DFT results

La2Al2I (P63/mmc), neutral La-on-Al antisite, 30-atom cell, from the pure elements
functional: r2SCAN meta-GGA
E$_f$: 2.8 eV

HfZr$_2$CN$_2$ (Imm2)
functional: DFT (PBEsol)
calculated band-gap energy: 0.0 eV

EuGe2-type calcium disilicide(11$\bar{2}$0) slab (P$\bar{3}$m1), 3.9 Å thick film
functional: DFT (PBE)
E$_{surf}$: 0.8 J/m^2

PdAu$_2$, (001) slab, thickness ~12 Å, Ag replacing the outermost Au atoms
functional: DFT (PBE)
E$_{vac}$ − E$_F$: 4.3 eV

Zr$_2$CSi (Pmc2$_1$), neutral C-on-Si antisite defect (C$_{Si}$), 32 atoms/cell
functional: DFT (PBE)
electronic DOS in a window of about ±0.4 eV centered on the Fermi energy: 0.325 states/eV per atom

ordered GeS$_{0.5}$Se$_{0.5}$ (Pmn2$_1$)
functional: DFT-LDA
formation energy per atom: -0.3 eV atom⁻¹

Ga5BP6 (P3m1)
functional: DFT (PBEsol)
calculated largest gap near E$_F$: 0.434 eV
calculated energy separation between the highest filled and lowest empty states: 0.434 eV

Ga$_3$P$_2$As (P3m1), Si substitutional on P (Si$_{P}$) (site 2 of 2), 1-in-8 replacement
functional: WC
remark: doubtful: it includes the strain energy of another functional's geometry
ΔE$_{sub}$: 1.5 eV